According to r²SCAN on HSE06 geometries, a defect pair of a substitutional Hf impurity at the Si site and a Cu interstitial in low quartz (O2Si) (charge 0, spin 1/2, about C1 symmetry, nucleus: Cu with 2 O at 2.14 to 2.17 Å and 1 Hf at 2.61 Å, part of the defect and with the most spin) (remark: not checked against measurements; this charge is never the stable one) has a quadrupole coupling eQVzz/h of ⁶³Cu of 14.7 MHz.
According to PBEsol on HSE06 geometries, a substitutional Cu impurity at the Hf site in zircon-type HfO4Si (charge +1, spin 2, about C1 symmetry, nucleus: Cu with 5 O at 1.93 to 2.06 Å, part of the defect and with the most spin) (remark: not checked against measurements; a lower, rearranged state exists) has a quadrupole coupling eQVzz/h of ⁶³Cu of 9.58 MHz.
According to PBEsol on HSE06 geometries, Mg on Hf's site next to interstitial Cu in monoclinic HfO2 (space group P21/c) (charge 0, spin 1/2, about C1 symmetry, nucleus: Cu with 4 O at 1.90 to 1.95 Å, 1 Mg at 2.46 Å and 1 Hf at 2.65 Å, part of the defect and with the most spin) (remark: not checked against measurements) has a quadrupole coupling eQVzz/h of ⁶³Cu of 17.6 MHz.
According to HSE, a defect pair of a substitutional Cu impurity at the Zn site and a substitutional Mg impurity at the Zn site in wurtzite OZn (charge 0, spin 1/2, about C1 symmetry, nucleus: Cu with 4 O at 1.89 to 2.04 Å, part of the defect and with the most spin) (remark: not checked against measurements) has a quadrupole coupling eQVzz/h of ⁶³Cu of -148 MHz and a field-gradient asymmetry η of 0.62.